DFT results

Crystal	Theory	Remark	Surface migration energy by the hopping mechanism, easiest direction [eV]
single Mo adatom on monolayer h-BN under 1.5% of biaxial tension	DFT-PBEsol	the same calculation in r2SCAN+rVV10 missed its lab check on barriers; a barrier under about 0.01 eV isn't resolved; the program warned about an electronic state	0.003